With r²SCAN, we obtain for Mg3Al5 (space group P2/m) a mass density of 2.394 g/cm³, a mean nearest-neighbour distance of 2.887 angstrom, a lattice parameter along the a axis of 5.113 angstrom, a b lattice parameter of 2.933 angstrom, a unit cell dimension c of 9.615 angstrom and an angle between the a and c axes of the conventional cell of 90.50 deg.

Calculations on fluorite-type NiSi2 (-2.25% uniaxial strain parallel to [110]) with GGA-PBEsol yield a softest optical mode frequency at q = 0 (negative if unstable) of 310.5 1/cm.

With GGA-PBEsol, we obtain for TaWMo2C4 (space group P3m1) (fixed TaWMo2N4 cell) a mean nearest-neighbour distance of 1.989 angstrom and a mean distance between the carbon site and the 4 closest atoms of 2.028 angstrom.

With GGA-PBE, we obtain for CoPtGeSi (space group Pm) (fixed CoNiGeSi cell) a density of electronic states g(E) within roughly 0.2 eV on either side of the Fermi level of 0.248 states/eV per atom.

With rVV10, we obtain for Ti2CTe2 (space group I4/mmm) a softest optical mode frequency at q = 0 (negative if unstable) of 91.41 1/cm.

With r2SCAN0, we obtain for KScHf2O6 (space group Amm2) (fixed KScTi2O6 cell) a calculated Eg of 6.48 eV.

With PET-OMat-S (machine-learned potential), we obtain for IrPt3Si4 (space group Pm) an E_f of -0.70 eV atom⁻¹.

With PET-OMat-S (machine-learned potential), we obtain for Sn2PbSeTe2 (space group P3m1) an elastic modulus C44 of 16.87 GPa, a Poisson's ratio (Hill) of 0.300, an isotropic aggregate VP of 2.659 km s⁻¹, a S-wave velocity of the polycrystalline material of 1.421 km s⁻¹ and a Debye temperature (elastic) of 148.7 K.